DFT results

We ran GGA-PBEsol on La2Ni4ZnGe3 in P-4m2 and found that its lowest optical phonon at the zone centre (negative if imaginary) is 63.90 cm⁻¹.